Formula, Symmetry, Method, Remark, Formation energy per atom [eV atom⁻¹]
TiB12, No. 225, HSE06 hybrid DFT, doubtful: it includes the strain energy of another functional's geometry, -0.08
ZrCdAg2SSe3, No. 38, r2SCAN meta-GGA, -, -0.72